First-principles data

gas-phase reaction RhF6 + PH3 → Rh(PH2)F5 + HF by ωB97X-D3(BJ) (remark: a species has a lower, rearranged form; a species is a high-lying quartet, not what would really form) => Rh-P distance (new bond in the first product) 2.33 Å, Rh-P Mayer bond order (new bond in the first product) 0.77, Hirshfeld charge on the Rh in the first product 0.79 e